We ran rev-vdW-DF2 on HfH(NH2)F adsorbed on the Hf/N termination of HfN(100) and found that its r(Hf–H) within the adsorbate is 2.01 Å, its r(Hf–N) within the adsorbate is 2.17 Å and its r(N–H) within the adsorbate is 1.03 Å.
We ran ωB97M-V//ωB97X-D3(BJ) on gaseous S(NEt2)2 (name: bis(diethylamido)sulfur) (remark: not checked against measurements; the ion is at best metastable) and found that its adiabatic electron affinity (anion is a weakly bound complex of fragments) is -0.35 eV and its anion vertical detachment energy (anion consists of loosely bound fragments) is 2.00 eV.
When bcc Mo Σ5 (210)[001] symmetrical tilt grain boundary with F impurity (one segregated atom for every 0.89 nm² of boundary) is calculated with r²SCAN (remark: not checked against measurements), the surface segregation energy from a substitutional site in bulk Mo, solute left at its as-cleaved site (negative if bound) is -5.79 eV.
When the removal of one surface atom as GeF(g) on Ge(111):H (one H per top Ge atom) after 4.8 nm⁻² of the H is displaced by F (cell area 1.25 nm²) is calculated with RPBE//r2SCAN+rVV10 (remark: not checked against measurements; an upper bound), the removal energy of the most easily removed site found, with surface species providing any ligands is 3.19 eV.
When a F–H defect pair (F_O–H_i) in α-aluminum oxide (net magnetization 1 μB (q = -1), 0 μB (q = -2), metastable geometry for q = -1) is calculated with HISS (remark: one charge is never the lowest (negative U); it has rearranged away from the named sites; such values missed their lab check), the full width at half maximum of the emission band at 0 K for hole capture at charge -2 is 0.79 eV.
When one impact of a neutral 25 eV F atom on MoS2 in the monolayer limit (incident along the normal, aimed at a point 0.1 Å from the highest Mo atom, on a line that passes 1.77 Å from S at the top and 1.80 Å from S at the top, slab at 0 K, at the moment of the greatest force on the projectile) is calculated with r2SCAN molecular dynamics (remark: one trajectory, not a mean), the total force on the impinging particle is 65.8 eV/Å, the internuclear distance between the projectile and the closest Mo atom is 1.29 Å, the projectile depth d below the host's uppermost atom (d < 0 above it) is 0.32 Å and the kinetic energy E_kin of the bombarding particle is 1.25 eV.
When Pd on Hf's site in monoclinic HfO2 (P21/c) (charge +1, spin 1/2, about C1 symmetry, nucleus: Hf with 7 O at 2.04 to 2.32 Å, 2.32 Å from the atom with the most spin) is calculated with HSE06 (remark: hardly checked against measurements for such a metal; the isotropic part lacks core polarization), the ¹⁷⁷Hf isotropic hyperfine parameter a_iso is -12.0 MHz and the ¹⁷⁷Hf anisotropic hyperfine parameter b (A∥ = a + 2b) is -0.60 MHz.
We ran PBEsol on HSE06 geometries on a Cd–S defect pair (Cd_Ga–S_N) in gallium nitride (charge +1, spin 1/2, about C1 symmetry, nucleus: Ga with 4 N at 1.92 to 1.96 Å, 5.21 Å from the atom with the most spin) (remark: the isotropic part lacks core polarization) and found that its gallium-69 contact hyperfine constant is -20.5 MHz and its Ga-69 dipolar hyperfine constant A_dip (A∥ = A_iso + 2A_dip) is 2.53 MHz.
When the O self-interstitial (O_i) in cubic yttria (total spin moment of 1 μB in the +1 charge state and 0 μB in the 0 charge state) is calculated with DD-r2SCAN (remark: the host also self-traps holes; from an extrapolated curve; such barriers missed their lab check, and real ones can be far lower), the hole capture barrier Eb (classical, CCD, initial charge state q = 0) is 0.00 eV and the Marcus barrier for hole capture in charge state 0 is 0.01 eV.
When gaseous Ti(MeCp)Cl3 (name: trichloro(methylcyclopentadienyl)titanium) is calculated with binary-encounter-Bethe (BEB) theory on G0W0 levels//ωB97X-D3(BJ) (remark: not checked against measurements), the Maxwell-averaged electron ionisation rate coefficient ⟨σv⟩ at Te = 2 eV is 6.8e-16 m³/s, the Maxwell-averaged electron ionisation rate coefficient ⟨σv⟩ at Te = 3 eV is 5.8e-15 m³/s, the Maxwell-averaged electron ionisation rate coefficient ⟨σv⟩ at Te = 5 eV is 3.9e-14 m³/s and the Maxwell-averaged electron ionisation rate coefficient ⟨σv⟩ at Te = 10 eV is 2e-13 m³/s.
We ran PBE0-D3(BJ)//ωB97X-D3(BJ) on the bimolecular gas-phase exchange MoOF4 + SiH2I2 → MoOF3I + SiH2FI (remark: not checked against measurements; part of the path wasn't followed, so the barrier may be higher) and found that its enthalpy barrier at 298 K for the singlet channel relative to the free reactants is 44.1 kJ mol⁻¹.
When a Ga atom (bonded to 4 O; 3.50 Å from the defect) at an O vacancy (charge +2; the missing O was bonded to 1 In and 3 Zn; nearest metals Zn at 2.0 Å, Zn at 2.0 Å, In at 2.4 Å, Zn at 2.5 Å and Zn at 2.9 Å) in amorphous 1:3:6 indium-gallium-zinc oxide is calculated with HSE06 on r2SCAN geometries (remark: such values missed their lab check; a learned potential made the glass), the NQCC C_Q for Ga-71 is -8.7 MHz.
We ran HSE06 (relaxed in HSE06) on interstitial H in amorphous In-W oxide (In:W = 5:1) (165-atom sample no. 4, Fermi level at the conduction band minimum, against ½H2) (remark: a learned potential made the glass; not checked against measurements) and found that its ΔEf of the most stable configuration among the sites, q = +1 is -0.95 eV and its formation energy at the energetically preferred site for net charge -1, taking only the hydride form for the -1 state is 0.48 eV.
When an O atom (of a hydroxyl; neighbours Ga at 1.87 Å (which has 4 O), In at 2.19 Å (5 O); H at 0.999 Å; 1.0 Å from the defect) at interstitial H (charge +1; as a hydroxyl; nearest metals Ga at 2.4 Å, In at 2.6 Å, Ga at 2.7 Å, Ga at 2.9 Å and Ga at 3.0 Å) in amorphous In-Ga-O with In:Ga = 1:5 is calculated with LAK ΔSCF on r2SCAN geometries (remark: a learned potential made the glass; without the cell's charged background, about 0.2 eV higher per unit of positive charge), the O 1s core-level binding energy shift relative to the O average in the defect-free film is 1.37 eV.
When the second intermediate in the aqueous cleavage of the Ge-Ge bond of Ge(OH)3-GeH3 (a cluster model of germanium) by water (helped by H3PO4) (3 further explicit waters, etchant at 1 mol/L, associative path; at this point: adduct) is calculated with ωB97M-V/SMD//B3LYP-D4, the Ge(central)–Ge(leaving) Wiberg index is 0.88, the IAO atomic charge at the Ge centre is 1.33 e and the q_IAO(leaving Ge) is 0.21 e.
We ran rev-vdW-DF2 on the reaction Ir(MeCp)(chd)(g) + 41/3 O2(g) → Ir(s) + 12 CO2(g) + 25/6 H2(g) + 10/3 H2O(g) (chd: 1,3-cyclohexadiene) (remark: this method missed its lab check, putting depositions too far uphill) and found that its ZPE-uncorrected reaction energy (electronic energies only) is -56.07 eV, its reaction free energy at 200 °C with each gas at 1 bar is -59.11 eV, its reaction free energy at 300 °C with each gas at 1 bar is -59.67 eV and its reaction free energy at 400 °C with each gas at 1 bar is -60.25 eV.
We ran PBE0-D3(BJ) on r2SCAN+rVV10 geometries on the reaction Si-O + HCl → Si-Cl + H-O of one molecule with one Si-O bond in densified SiO2 glass (at a typical Si–O–Si linkage of 137°, breaking bond 1.62 Å, target Si bonded to 4 O, leaving O to 2 Si) (remark: the glass is a bond-switching model) and found that its computed Γ-point band gap of the cell before the molecule is introduced is 8.19 eV, its computed Γ-point electronic gap of the cell in the initial state (molecule in place, not yet reacted) is 7.39 eV and its computed Γ–Γ gap of the periodic cell in the product configuration is 7.58 eV.
We ran ωB97X-D3(BJ) on the gas-phase ligand exchange between Ti(CH3CH(CH3)O)4 and Si2H6 yielding Ti(CH3CH(CH3)O)3(SiH3) and SiH3OCH(CH3)2 and found that its length of the reacting Ti–O bond in the first reactant is 1.80 Å, its Mayer bond order of the first reactant's reacting titanium–oxygen bond is 0.97, its Hirshfeld charge of Ti in the first reactant is 0.60 e, its reactive silicon–silicon bond length in the second reactant is 2.33 Å, its Mayer bond order (MBO) of the second reactant's reacting Si–Si bond is 0.95 and its Hirshfeld charge of the reacting Si atom in the second reactant is 0.2 e.
When F on the Sb site (F_Sb) in tetragonal GaAlSb2 (P-4m2, #115) (chemically ordered alloy) is calculated with DD-RSH-CAM (remark: this charge state isn't settled), the closest fluorine–aluminum distance, charge state +2 is 1.88 Å, the magnitude of the F displacement from its lattice site for defect charge +2 is 1.13 Å, the closest fluorine–aluminum distance, charge state 0 is 1.87 Å, the magnitude of the F displacement from its lattice site for defect charge 0 is 1.42 Å, the closest fluorine–aluminum distance, charge state -2 is 1.78 Å and the magnitude of the F displacement from its lattice site for defect charge -2 is 1.39 Å.
When a free-standing 1.19 nm thick (111) film of Au (Fm-3m) (5 atomic layers, with 6.8 O atoms/nm² adsorbed in an ordered layer on the top face) is calculated with r²SCAN (remark: partly reconstructed from the ideal cut; the adsorbed layer is unstable against desorbing as molecules), the electronic density of states D(EF) per atom of the conducting material is 0.321 states/(eV atom).
We ran binary-encounter-Bethe (BEB) theory on G0W0 levels//ωB97X-D3(BJ) on gaseous AlMe2(SMe) (name: (methanethiolato)dimethylaluminium) (remark: this method missed its lab check) and found that its σ_max (total electron-impact ionization) is 17.2 Å².
When the removal of one surface atom as AlF3(g) on NH2/H-terminated AlN(10-10) (NH2 on every top Al, H on every top N) with 6.5 HF nm⁻² adsorbed (cell area 0.93 nm²) is calculated with HSE06//r2SCAN+rVV10 (remark: not checked against measurements; an upper bound), the removal energy of the most easily removed site found, with surface species providing any ligands is 3.76 eV.
We ran r²SCAN on Cu on Si's site at the Si core of the 90° Shockley partial in cubic silicon carbide (F-43m, #216) (Burgers vector 1/6⟨112⟩, line along ⟨110⟩, glide plane (111), core structure: glide set, with the double-period reconstruction, one defect per 12.3 Å of line) and found that its nearest-neighbor distance of Cu in bulk, q = 0 is 2.00 Å, its Löwdin charge of Cu in the bulk, charge state 0 is 1.11 e, its Hirshfeld-projected atomic moment of copper in the bulk for defect charge 0 is 0.74 μ_B and its bulk defect relaxation volume (q = 0) is 3.1 Å³.
When the reaction 1/2 O2(g) → O(surface) on O-adsorbed Rh(111) (θ = 24.1 O/nm², initially adsorbate-free surface) (cell area 0.75 nm²) is calculated with rev-vdW-DF2//r2SCAN+rVV10 (remark: r2SCAN+rVV10 missed its lab check; a rebuilt layer, which a real surface needn't reach; r2SCAN+rVV10's magnetism here may be an artefact), the mean ΔE_rxn from zero up to this coverage is -1.30 eV and the coverage-averaged reaction energy, 16.1 nm⁻² → this coverage is -1.22 eV.